When Co2PtNi9 [P4/mmm] is calculated with GGA-PBE, the volume per atom is 11.3 A^3/atom.